We ran r²SCAN+rVV10 on C17H13FO2 (P-1, #2) and found that its ratio of bulk modulus to shear modulus is 2.89, its speed of sound (longitudinal) is 3.66 km s⁻¹, its vt is 1.78 km s⁻¹, its Debye-averaged speed of sound is 2.00 km s⁻¹, its Debye temperature (ΘD) is 285 K and its theoretical minimum κL is 0.92 W/mK.

We ran r²SCAN+rVV10 on Ca6LaTe8 (Fm-3m) (remark: metallic, and in good metals electrons carry most of the heat) and found that its ratio of bulk modulus to shear modulus is 2.06, its speed of sound (longitudinal) is 3.57 km s⁻¹, its vt is 1.94 km s⁻¹, its Debye-averaged speed of sound is 2.17 km s⁻¹, its Debye temperature (ΘD) is 199 K and its theoretical minimum κL is 0.40 W/mK.